First-principles data

r²SCAN run on triclinic Cu₄Ga₃AlSe₈ in P1 (remark: signs depend on the cell's orientation) finished: SHG coefficient d12 = -38.4 pm/V, SHG coefficient d13 = 37.2 pm/V, SHG coefficient d14 = -26.9 pm/V, SHG coefficient d16 = 3.13 pm/V, SHG coefficient d33 = 2.92 pm/V, SHG coefficient d22 = -2.64 pm/V
r²SCAN run on tetragonal Ag₂AlBS₄ in I4̄ (remark: signs depend on the cell's orientation) finished: SHG coefficient d14 = 6.96 pm/V, SHG coefficient d31 = -2.51 pm/V
r²SCAN run on cubic Cu₆ZrWS₈ in F4̄3m (remark: signs depend on the cell's orientation) finished: SHG coefficient d14 = 1.35 pm/V
r²SCAN run on monoclinic C₆H₃KN₂O₄ in Cc (remark: signs depend on the cell's orientation) finished: SHG coefficient d33 = 0.06 pm/V, SHG coefficient d11 = 0.06 pm/V, SHG coefficient d32 = -0.04 pm/V, SHG coefficient d31 = -0.01 pm/V, SHG coefficient d12 = -0.01 pm/V, SHG coefficient d13 = 0.00 pm/V